First-principles data

r²SCAN run on La₃MgAlS₇ [P6₃, #173] finished: constant-volume specific heat capacity at 298 K = 0.392 J/g·K
r²SCAN+U run on Ba₃CrZr₂O₉ [C2/m, #12] finished: constant-volume specific heat capacity at 298 K = 0.389 J/g·K